Simulation summary

Q: What does DFT (r2SCAN) give for quartz-type BAsO4 (space group P3121)?
A: The strongest IR peak position is 895 cm-1, the integrated molar absorption coefficient of the strongest IR line is 2447 km/mol per formula unit, the total IR intensity per unit volume is 90.45 km/mol per Å³, the strongest IR peak intensity normalized to the sum of all IR intensities is 44 % and the maximum zone-center phonon frequency without the nonanalytic correction is 1115 cm-1.

Task: estimate the DFT (r2SCAN) result for BaZr2SnO6 (space group R3m).
Answer: strongest IR peak position 210 cm-1, integrated molar absorption coefficient of the strongest IR line 4699 km/mol per formula unit, total IR intensity per unit volume 89.64 km/mol per Å³, strongest IR peak intensity normalized to the sum of all IR intensities 35 % and maximum zone-center phonon frequency without the nonanalytic correction 800 cm-1